Simulation summary

* amorphous SiO2 with 4.1 OH per nm², reaction WCl5 → WCl4* + Cl*, 1.45 nm² cell: optB88-vdW//r2SCAN+rVV10 (remark: r2SCAN+rVV10 missed its lab check on barriers; one patch of a glass that a learned potential made; the slab has a lower form) activation barrier (from the adsorbed state) 2.86 eV, transition-state energy (relative to the separated reactants) 1.72 eV
* the gas-phase dissociation RuF(NH2) → RuF + NH2: CCSD(T)//ωB97X-D3(BJ) (remark: not checked against measurements) bond dissociation energy at 0 K 3.50 eV
* oxidation of the Si–Si bond in the silicon cluster model Si(OH)3-SiH3 by HO2⁻ in aqueous solution, multistep oxidation in 1 M etchant with 2 extra explicit solvent waters: ωB97M-V/SMD//B3LYP-D4 (remark: this method missed its lab check) electronic energy of the reactant complex relative to the separated reactants -79.7 kJ/mol, electronic energy of the first transition state relative to the separated reactants (Si-O forms) -55.1 kJ/mol, electronic energy of the intermediate relative to the separated reactants (adduct) -73.8 kJ/mol, electronic energy of the second transition state relative to the separated reactants (Si-O forms, Si-Si breaks, O-O breaks and H transfer) -46.5 kJ/mol, electronic energy of the product complex relative to the separated reactants -622.5 kJ/mol
* H-free amorphous silicon oxycarbide with 9 at.% C (Si42C10O64 model), reaction Si-O + NH3 → Si-NH2 + H-O of one molecule with one Si-O bond, a single typical 1.66 Å bond between the attacked Si (bound to 3 O, 1 C) and the leaving O (bound to 2 Si, bond angle 129°): rev-vdW-DF2 on r2SCAN+rVV10 geometries (remark: the same calculation in r2SCAN+rVV10 missed its lab check on reaction energies; the glass is a bond-switching model) reaction energy (from the free gas and the empty glass, negative if favourable) 1.11 eV
* L12 Al3Sc (Pm-3m), Y on Sc's site: DFT (PBEsol) (remark: not checked against measurements) isotropic principal value of the elastic dipole (positive if it expands the crystal) 4.4 eV
* gaseous SnH3(NiPr2)⁻, doublet, anion of: (diisopropylamido)trihydridotin: ωB97X-D3(BJ) (remark: the ion is at best metastable) highest Hirshfeld spin population on one lone H on the central Sn 0.20, Hirshfeld spin population on the diisopropylamido ligand 0.31
* an O vacancy in amorphous In-Ga-Zn oxide (In:Ga:Zn = 1:3:6), mean over O sites bonded to 1 In + 1 Ga + 2 Zn: r2SCAN meta-GGA (remark: a learned potential made the glass; not checked against measurements) energy relative to the average O site (charge +2) -0.06 eV
* Zn-Zr co-doped wurtzite AlN with 8.33% Zn and 8.33% Zr on the cation sites, (0001) film, -1% biaxial strain, one Al40Zn4Zr4N48 SQS: DFT-LDA (remark: not checked against measurements) lattice constant a 3.115 Å, lattice constant c 5.012 Å
* anatase TiO2 (I41/amd), F on O's site next to N on O's site, charge 0, atom: N with 3 Ti at 1.89 to 1.92 Å, part of the defect: r2SCAN ΔSCF (remark: such values missed their lab check) core-level N 1s binding-energy shift (relative to N on O's site at charge -1) 0.12 eV, initial-state part of the N 1s shift (relative to N on O's site at charge -1) 0.12 eV, final-state (screening) part of the N 1s shift (relative to N on O's site at charge -1) 0.00 eV
* amorphous InGaZnO4 of low density (5.53 g/cm³), O vacancy (charge +1; the missing O was bonded to 2 In and 1 Zn; nearest metals In at 2.1 Å, In at 2.1 Å, Zn at 2.7 Å, Zn at 3.6 Å and Zn at 3.7 Å): r2SCAN meta-GGA (remark: not checked against measurements; a learned potential made the glass; it may ionize in a larger cell; this form is never the stable one in HSE06) standard deviation of the whole ESR pattern from In, Ga and H hyperfine splittings 301.3 mT, standard deviation of the whole ESR pattern from In, Ga and H hyperfine splittings (without the nucleus that adds most) 160.0 mT, participation ratio of the spin (as a share of a cell of about 170 atoms) 0.066
* gas-phase reaction AlH(CH3)Cl → Al(CH2)Cl + H2: ωB97M-V//PBE0-D3(BJ) in PySCF (remark: not checked against measurements) reaction enthalpy at 298 K 305.7 kJ/mol
* gas-phase dissociative ionization e⁻ + Ta(OMe)2 → Ta(OMe)⁺ + OCH3 + 2 e⁻: B2GP-PLYP-D3(BJ)//ωB97X-D3(BJ) (remark: not checked against measurements; a ground state's spin is unsure) thermochemical threshold energy at 0 K 12.11 eV